Computed values

1. sapphire (aluminum oxide), C–vacancy defect pair (CAl–VAl), charge -1, spin 1/2, about C1 symmetry, nucleus: Al with 6 O at 1.80 to 2.05 Å, 1.94 Å from the atom with the most spin: DD-PBE0 on HSE06 geometries ²⁷Al nuclear quadrupole coupling constant (NQCC) 6.15 MHz, local spin population from Voronoi analysis -0.007 electrons